DFT results

## gaseous SnCl4(SMe2)⁺, doublet, in loosely held pieces, cation of: tetrachloro(dimethyl sulfide)tin
ωB97X-D3(BJ) results
zero-point energy: 2.224 eV

## the reaction SiBr2Cl2* → SiBrCl2* + Br* on Si-terminated tetragonal WSi2(112)
rev-vdW-DF2 results
remark: this method missed its lab check
activation barrier from the adsorbed reactant: 0.35 eV
energy of the transition state relative to the gas-phase reactant: -0.13 eV

## free-standing (100) slab of polar orthorhombic (Pca21) ZrO$_2$ with 6 cation layers, polar axis c, 1×2 cell, bare
one-shot HSE06 on r2SCAN+rVV10 orbitals and geometries results
remark: not checked against measurements; the k-mesh can miss a band edge
electron affinity (from the bulk band edge, mean of both faces): 2.92 eV

## the aqueous conversion of [Ti(SO3)(OH)2(H2O)2] (distorted octahedral, singlet, ligand bound by 2 O) to [Ti(SO3)(OH)2(H2O)3] (octahedral, singlet, ligand bound by 1 O), balanced by liquid water; ligand, in any protonation state: sulfite
ωB97M-V/SMD//B3LYP-D4 with no outer waters results
remark: not checked against measurements
standard Gibbs energy change at 25 °C: 27.3 kJ/mol

## polar orthorhombic (Pca21) ZrO2 with Ti on 6.25% of the cation sites, (111) film at -3% biaxial strain, one quasi-random Zr30Ti2O64 cell, uniform polarization reversal through the tetragonal structure
DFT (LDA) results
remark: not checked against measurements
switching barrier: 24.7 meV per formula unit
energy of the reversed state relative to the start, with the dopants left in place: -3.1 meV per formula unit
spontaneous polarization (half the charge switched along c): 62.9 μC/cm²

## HfCl$_4$ adsorbate on hexagonal La$_2$O$_3$(0001) bearing 10.0 OH per nm² from hydroxylation, coverage 0.83 per nm², intact
ωB97M-V//r2SCAN+rVV10 results
remark: not checked against measurements; one of several forms of this termination; the surface is metastable, as it has a lower form; a bond of the surface opens
adsorption energy (negative if bound): -4.03 eV

## amorphous indium gallium zinc oxide with an atomic ratio of In:Ga:Zn = 1:2:1, H atom (neighbours Zn at 1.68 Å (which has 3 O), In at 1.98 Å (5 O); nearest O at 2.44 and 2.72 Å) at interstitial H (charge -1; as H on metal; nearest metals Zn at 1.7 Å, In at 2.0 Å, In at 2.6 Å, Zn at 3.0 Å and Ga at 3.1 Å)
HSE06 on r2SCAN geometries results
remark: such values missed their lab check, which had only other elements; a learned potential made the glass; usually not the lowest form at this charge
quadrupole coupling C_Q of ²H: 0.046 MHz
field-gradient asymmetry η: 0.62

## the gas-phase reaction GeCl3(NC4H8) → GeCl3 + NC4H8, NC4H8: pyrrolidino
r2SCAN-D4//PBE0-D3(BJ) results
remark: not checked against measurements
bond dissociation enthalpy at 298 K: 262.8 kJ/mol

## uncovered (111) face of iridium, Cl atom (bonded to 3 Ir of the surface; one of 2 alike) of the adsorbed product of the step TiCl3* → TiCl2* + Cl* (earlier: TiCl4 dissociates at its bond to Cl), coverage 0.98 per nm²
RPBE ΔSCF on r2SCAN+rVV10 geometries results
remark: its lab check passed, but had no case like this; the product may have lower forms
core-level Cl 2p3/2 binding energy (from the Fermi level, calibrated to one measured line): 198.79 eV

## amorphous In$_2$O$_3$ (a-In$_2$O$_3$), O atom (bonded to 4 In; 3.48 Å from the defect) at an O vacancy holding one H (charge +1; as H on metal; the missing O was bonded to 4 In; nearest metals In at 1.8 Å, In at 2.6 Å, In at 2.6 Å, In at 3.6 Å and In at 3.6 Å)
LAK on r2SCAN geometries results
remark: such values missed their lab check; a learned potential made the glass; includes a lasting rearrangement of the glass
quadrupole coupling C_Q of ¹⁷O: 2.41 MHz

## interstitial C segregated to the RuAl(110)/3C-SiC(111) interface with Si termination of the SiC, one solute atom per 1.64 nm², matched at 13:20 surface cells, rotated by 16.1°, SiC strained by 0.8% and -1.3%
DFT (r2SCAN) results
remark: not checked against measurements; an idealized interface, with no sites tried inside the SiC; the host has moments that may be an artifact
segregation energy from an interstitial site in bulk RuAl (negative if bound) (most stable site): -0.17 eV

## H interstitial in amorphous In-Zn-O (In:Zn = 5:1), mean over sites
DD-PBE0 + transition-state theory with r2SCAN prefactors results
remark: a learned potential made the glass; not checked against measurements
log10 of the lowest-barrier hop's rate per second (charge +1, the proton moves to another O, at 100 °C): 5.1
log10 of the lowest-barrier hop's rate per second (charge +1, the proton moves to another O, at 250 °C): 7.3
log10 of the lowest-barrier hop's rate per second (charge +1, the proton moves to another O, at 400 °C): 8.5

## gas-phase ion-pair formation e⁻ + Ni(CO)(CNMe) → Ni(CNMe)⁻ + CO⁺ + e⁻, CNMe: methyl isocyanide
ωB97M-V//ωB97X-D3(BJ) results
remark: not checked against measurements; the double hybrid and the other functionals disagree; spin-contaminated
thermochemical threshold energy at 0 K: 16.12 eV

## Cu2O(100) with 5.6 bridging OH per nm² (a model of copper's native oxide), HfCl4 adsorbed on a full inhibitor layer of (dimethylamino)trimethylsilane (bound by SiMe3(NMe2) + H* → SiC3H9* + C2H7N; 2.8 per nm²), less one molecule per cell,, 1.43 nm² cell
transition-state theory on HSE06-D3(BJ)//r2SCAN+rVV10 results
remark: not checked against measurements; with estimated vibrations
Arrhenius activation energy of molecular desorption (250 °C): 1.71 eV
log10 of the rate constant of molecular desorption in s⁻¹ (150 °C): -2.4
log10 of the rate constant of molecular desorption in s⁻¹ (250 °C): 1.5
log10 of the rate constant of molecular desorption in s⁻¹ (350 °C): 4.2

## O vacancy in the interfacial region of orthorhombic Hf$_{0.5}$Zr$_{0.5}$O$_2$(100) on amorphous SiO$_2$, 1.8 Å into the amorphous SiO2 from interface 1, total charge 0, reaction: Si-Si + a free H atom → Si• + H-Si, or a bridge of H
r2SCAN+rVV10 results
remark: one path at one site in one model; an end point may not be fully relaxed; may include a change elsewhere in the stack; more than one step, with one saddle converged; not checked against measurements
energy of the transition state relative to the neutral site alone and a free H atom: -0.10 eV

## amorphous indium gallium zinc oxide with an atomic ratio of In:Ga:Zn = 10:1:1, In atom (bonded to 5 O; to 6 O without the defect; 2.59 Å from the defect) at interstitial H (charge +1; as a hydroxyl; nearest metals In at 2.6 Å, In at 2.6 Å, In at 3.0 Å, In at 3.1 Å and In at 3.2 Å)
DFT (r2SCAN) results
remark: such values missed their lab check, which had only other elements; a learned potential made the glass; includes a lasting rearrangement of the glass
quadrupole coupling C_Q of ¹¹⁵In: -259 MHz
field-gradient asymmetry η: 0.30